{"compound": "amorphous Ga-Zn oxide (Ga:Zn = 5:1)", "system": "Zn atom (bonded to 5 O; 3.53 Å from the defect) at an O vacancy (charge 0; the missing O was bonded to 3 Ga; nearest metals Ga at 1.5 Å, Ga at 1.6 Å, Ga at 2.3 Å, Ga at 3.4 Å and Ga at 3.4 Å)", "method": "LAK on r2SCAN geometries", "remark": "such values missed their lab check; a learned potential made the glass; the sign means little, as η is near 1", "zinc-67 quadrupolar coupling C_Q [MHz]": 13.1}
{"compound": "m-ZrO₂", "system": "Se replacing O, 3-fold Zr-coordinated O site, mean distance 2.09 Å, total magnetic moment 0 μB for q = +8 and 1 μB for q = +7", "method": "DD-r2SCAN", "remark": "it has rearranged away from the named sites; one charge is never the lowest (negative U); an unsure charge correction; the host also self-traps holes; such barriers missed their lab check, and real ones can be far lower", "classical barrier for hole capture at charge state +7 (configuration-coordinate diagram) [eV]": 0.08, "activation barrier for capture of a hole at charge +7, Marcus model [eV]": 0.06}
{"compound": "cubic InP", "space_group": "F-43m", "system": "In-on-P antisite defect, charge +1, spin 3/2, about Td symmetry, nucleus: In with 3 P at 2.54 Å and 1 In at 2.84 Å, 2.84 Å from the atom with the most spin, mean of 4 alike", "method": "PBEsol on HSE06 geometries", "spin-up minus spin-down electron count in the atom's Voronoi cell [electrons]": 0.196}
{"compound": "Si₂₇C₁₈O₄₅H₅₄ model of porous organosilicate glass (SiCOH) with two methyls for every three silicon atoms", "system": "reaction Si-CH3 + CH3OH → Si-OCH3 + CH4 of one molecule with one Si-CH3 bond, at one 1.84 Å Si–C linkage selected for a low-energy saddle point, target Si bonded to 3 O and 1 C, leaving C to 3 H and 1 Si, with Si–C–X angles of 110°, 111° and 111°", "method": "r2SCAN+rVV10", "remark": "barely checked against measurements; the glass is a bond-switching model; probably about 0.2 eV too low, to judge by coupled cluster on molecules", "TS energy (relative to the isolated molecule and bare glass) [eV]": 1.49, "barrier height from the molecule's lowest-energy configuration adjacent to the bond [eV]": 2.01}
{"compound": "the reaction Al(C2H5)3* → Al(C2H5)2* + C2H5* on Al-terminated γ-TiAl(110) precovered with 17.5 F per nm²", "system": "1.37 nm² cell", "method": "r2SCAN+rVV10//rev-vdW-DF2", "remark": "the same calculation in rev-vdW-DF2 missed its lab check on clean surfaces' barriers; the surface itself rearranges; the layer has a lower arrangement that the search missed; the barrier may be too high, as the path starts above the reactants' lowest state; the search may have missed a lower arrangement of the layer; may include a further rebuilding of the surface; the slab's lower magnetic state isn't used", "E_TS − E_IS, with the adsorbed reactant as initial state [eV]": 0.64}
{"compound": "gaseous V(C2H5)Cl3", "method": "ωB97M-V//ωB97X-D3(BJ)", "multiplicity of the most stable spin state": 2}
{"compound": "tetragonal rutile SnO₂", "system": "defect pair of a Sn vacancy and Nb replacing Sn, ground-state configuration in each charge state", "method": "HSE", "remark": "the supercell may bias an open shell's anisotropy; not checked against measurements", "ε(-2/-3) − E_VBM at ΔV/V = -1.5% (hydrostatic) [eV]": 2.119, "ε(-2/-3) − E_VBM at ΔV/V = +1.5% (hydrostatic) [eV]": 2.075, "(-2/-3) charge transition level above the VBM at -2% biaxial strain in the (001) plane [eV]": 2.121, "(-2/-3) charge transition level above the VBM at +2% biaxial strain in the (001) plane [eV]": 2.086, "ε(-2/-3) − E_VBM for the lowest-energy orientation under [100] uniaxial stress at -1% strain [eV]": 2.109, "ε(-2/-3) − E_VBM for the lowest-energy orientation under [100] uniaxial stress at +1% strain [eV]": 2.105}
{"compound": "bixbyite Y₂O₃", "system": "Ti replacing Y, charge 0, spin 1/2, on the Y site with 6 O at a mean 2.28 Å, about S6 symmetry, nucleus: Ti with 6 O at 2.14 to 2.16 Å, part of the defect and with the most spin", "method": "HSE", "spin-up minus spin-down electron count in the atom's Voronoi cell [electrons]": 0.920, "s-projected spin magnetization within the atom's PAW sphere [electrons]": 0.008, "p contribution to the site's PAW-sphere spin magnetisation [electrons]": 0.006, "d-orbital spin population in the atom's PAW sphere [electrons]": 0.864}
{"compound": "amorphous multicomponent oxide with In, Ga and Zn cations in a mole ratio of 2:1:3", "system": "O atom (bonded to 1 In and 2 Ga at 1.83 to 2.23 Å), pristine, quenched model 4", "method": "r2SCAN with semicore states", "remark": "such values missed their lab check; a learned potential made the glass", "¹⁷O quadrupole coupling constant (C_Q) [MHz]": 3.99}
{"compound": "Al replacing Zn near the interface of an amorphous Al₂O₃ layer on amorphous InGaZn₄O₇", "system": "3.8 Å into the amorphous InGaZn4O7 from interface 2, at a site bonded to 5 O, Fermi level at the VBM of amorphous InGaZn4O7, against fcc Al and hcp Zn", "method": "HSE", "remark": "one site in one model; a hybrid's energy for a metal is a doubtful reference; not checked against measurements", "formation energy of the defect with charge q = +1 [eV]": -6.31}
{"compound": "all-amorphous Al₂O₃-on-InGaZnO₄ stack", "system": "O atom (bonded to 1 Al at 1.76 Å and 2 In at 2.00 to 2.15 Å; 4.5 Å from the defect's centre; 2.0 Å into the amorphous InGaZnO4 from the interface) at an O vacancy with added 2 Cl (charge +2; 1.2 Å into the amorphous InGaZnO4 from the interface) in a stack", "method": "HSE06 ΔSCF", "remark": "atoms' shifts narrowly missed their lab check; one small model of the interface; includes a wider rearrangement of the stack", "O 1s CLS vs. the same atom with the defect absent [eV]": 0.85}
{"compound": "α-quartz GeO₂", "system": "defect pair of N replacing O and Hf replacing Ge, q = +1, S = 1, approximate C1 symmetry", "method": "HSE", "remark": "such values missed their lab check; not corrected for spin contamination; values under 150 MHz may be the supercell's", "axial ZFS D_SS from the spin-spin interaction alone [MHz]": 52508, "absolute value of the rhombic ZFS parameter E (spin-spin part) [MHz]": 22}
{"compound": "reaction Al(CH3CH(CH2)CH3)(acac)* → Al(CH3CH(CH2)CH3)* + acac* on Al/Cu-terminated η2-CuAl(001) (axes b < c < a)", "system": "acac: acetylacetonate", "method": "optB88-vdW//rev-vdW-DF2", "remark": "this method puts whole depositions too far uphill", "ΔE of reaction with adsorbates at infinite separation [eV]": 1.29}
{"compound": "pre-reactive complex for gas-phase ligand exchange between ScCl₃ and SiF₄ to form ScCl₂F and SiClF₃", "system": "2S+1 = 1", "method": "r2SCAN-D4//ωB97X-D3(BJ)", "remark": "not checked against measurements", "H_rel (298 K, separated reactants as zero) [kJ/mol]": -52.1}
{"compound": "bare anatase TiO2(001)", "system": "etch step *TiCl3 + HCl(g) → *TiCl3-Cl + H (on 1 Cl) (HCl splitting its H-Cl bond; once the site has reacted with 3 HCl), 1.28 nm² cell", "method": "RPBE//r2SCAN+rVV10", "remark": "not checked against measurements; the surface is metastable, as it has a lower form", "adsorption energy E_ads prior to reaction, with negative values for exothermic adsorption [eV]": 0.15}
{"compound": "Ru", "space_group": "P6₃/mmc", "system": "B-H interstitial pair, periodic simulation cell of 96 sites", "method": "r²SCAN", "remark": "not checked against measurements; only an order of magnitude, with no vibrational entropy", "log10 of the equilibrium association constant K = [XY]/([X][Y]) in dilute solution at 100 °C (pair and free-solute concentrations per host atom)": 0.6, "log10 of the equilibrium association constant K = [XY]/([X][Y]) in dilute solution at 400 °C (pair and free-solute concentrations per host atom)": 0.5}